Computed values

r²SCAN+D4 run on monoclinic SbAsOSeS (No. 14) finished: net magnetization = 0.00 Bohr magnetons per atom
r²SCAN+rVV10 run on RbKSn2O3 (R-3m) finished: volume per atom = 21.7 Å³/atom
DFT (r2SCAN) run on monoclinic Lu2Ge2O7 (No. 12), non-spin-polarized finished: shear modulus = 55.7 GPa, modulus of elasticity = 148 GPa
r²SCAN+rVV10 run on SiNH (R3m) finished: shear modulus = 39 GPa, modulus of elasticity = 97 GPa
r²SCAN+rVV10, without spin-orbit coupling, averaged at 300 K, over all directions run on Mg2ZnBeTe4 (I-4) finished: direction-averaged hole mass = 0.71 m₀
DFT (r2SCAN) run on rhombohedral Ba2Cu3Ag14 (No. 166) finished: volume per atom = 19.4 Å³/atom
DFT (r2SCAN) run on tetragonal Ni2PtS (No. 139) finished: computed electronic band gap = 0.00 eV
hybrid DFT (HSE06) run on cubic CaH2 (No. 225) finished: computed smallest direct band-gap energy Eg,dir = 4.17 eV
DFT (r2SCAN) run on ScPtAl (Imma) finished: formation enthalpy = -1.12 eV/atom
r²SCAN+rVV10 run on triclinic Pd19Ga2Te30Br6 (No. 2) finished: shear modulus = 16 GPa, modulus of elasticity = 43 GPa
hybrid DFT (HSE06) run on orthorhombic Y2AsN (No. 62) finished: computed electronic band gap = 0.63 eV
band alignment in G0W0 (on r²SCAN's bands) run on orthorhombic Ba3AlO3NHF (No. 19), (010) surface plane finished: IP (G0W0, most stable surface) = 4.32 eV, G0W0 electron affinity = -1.48 eV
the study of adsorption in HSE06 (starting from r²SCAN+rVV10's structures) run on monoclinic Ag2CdSnSe2S2 (No. 10), (11-1) surface plane finished: adsorption energy E_ads of O at the HSE06 level = 1.96 eV, adsorption energy E_ads of S at the HSE06 level = 0.72 eV, difference in adsorption energies (O minus S) at the HSE06 level = 1.24 eV
DFT (r2SCAN) run on orthorhombic Sr2PbO4 (No. 55) finished: shear modulus = 50 GPa, modulus of elasticity = 128 GPa
r²SCAN+U run on monoclinic VSi2O6 (No. 5) finished: formation enthalpy = -2.81 eV/atom
a learned potential, on slabs that it relaxed and DFT didn't run on LiY3Sc4Si3Te (P4/nmm) finished: area-weighted surface energy of the Wulff shape (MLIP-relaxed slabs, no DFT relaxation) = 0.69 J/m^2, surface area share of the dominant form in the equilibrium morphology (slabs relaxed by ML potential, not DFT) = 64 %, flatness of the equilibrium crystal shape from slabs relaxed with a machine-learning potential rather than DFT = 3.5, elongation of the Wulff construction from slabs optimized with a machine learning interatomic potential but not with DFT = 1, equilibrium morphology sphericity (slabs optimised by ML potential, not by DFT) = 0.71
r²SCAN+rVV10 run on rhombohedral YScN2 (No. 166) finished: bulk modulus B = 190 GPa
r²SCAN+U run on orthorhombic Ca27Mn4SnO32 (No. 65) finished: computed electronic band gap = 2.05 eV
DFT (r2SCAN) run on CeIr3B (Pm-3m), (100) surface (remark: on the CeIr side of (100), next to Ce and Ir) finished: r2SCAN E_act for surface dissociation of N2 (gas-phase initial state) = 0.04 eV, dissociation barrier of adsorbed N2 (r2SCAN) = 1.34 eV, r2SCAN saddle-point energy for N2 dissociation = 0.04 eV, E_ads(dissociated N2, adjacent fragments, r2SCAN) = -1.50 eV
hybrid DFT (HSE06) run on orthorhombic Rb2GeCl4 (No. 62) finished: computed smallest direct band-gap energy Eg,dir = 4.66 eV, computed band gap with SOC = 4.65 eV
DFT (r2SCAN) run on orthorhombic CsRbSn2P2 (No. 26) finished: shear modulus = 12 GPa, modulus of elasticity = 30 GPa
r²SCAN+rVV10 run on AlV2O5 (Cmcm) finished: volume per atom = 10.5 Å³/atom
hybrid DFT (HSE06) run on Mg9(CN2)7(OH)2F2 (P-3m1) finished: computed smallest direct band-gap energy Eg,dir = 1.37 eV
r²SCAN+rVV10 run on trigonal KCa7GaSn6Te7O42 (No. 143) finished: bulk modulus B = 104 GPa
r²SCAN+rVV10 run on trigonal HgAs2O6 (No. 162), (10-12) surface plane finished: VBM depth below vacuum (semi-local functional) = 7.74 eV, E_vac − E_CBM (semilocal DFT) = 6.22 eV
hybrid DFT (HSE06) run on Zn10Ti19O48 (P1) finished: net magnetization = 0.00 Bohr magnetons per atom
hybrid DFT (HSE06) run on monoclinic GdAs23Te12Se24 (No. 8) finished: computed electronic band gap = 1.06 eV
r²SCAN+rVV10 run on orthorhombic TeO2 (No. 19) finished: self-trapping energy for holes = 0.35 eV, hole polaron level above the VBM = 1.04 eV
r²SCAN+rVV10 run on monoclinic Zn2P2S6 (No. 12) finished: bulk modulus B = 36 GPa
DFT (r2SCAN) run on tetragonal scheelite BiVO4, (001) surface plane finished: surface energy per unit area = 0.43 J/m^2
r²SCAN+U run on hexagonal CoAuO2 (No. 194) finished: density = 10.88 g/cm^3, ΔE vs. competing phases = -37 meV/atom
the study of doping limits (r²SCAN+rVV10, against HSE06's band edges) run on hexagonal Rb3Ta3W13S32 (No. 187) finished: n-type Fermi-level limit below EC = 0.79 eV, EF − EV at the p-type doping limit = 0.95 eV, doping limit (lesser of n-type and p-type) = 0.79 eV